Simulation summary

rev-vdW-DF2 on r2SCAN+rVV10 geometries predicts that one Ne atom on free-standing graphene with a six-atom hole (one ring) (at the transition state for passing through) has a size of the largest atomic moment that opposes the main one (in its PAW sphere) of 0.53 μB and a size of the largest atomic moment (in its PAW sphere) of 0.53 μB.
HSE06-D3(BJ) on r2SCAN+rVV10 geometries gives one Kr atom on free-standing graphene with a six-atom hole (one ring) (at its physisorption site) a size of the largest atomic moment that opposes the main one (in its PAW sphere) of 0.58 μB and a size of the largest atomic moment (in its PAW sphere) of 0.58 μB.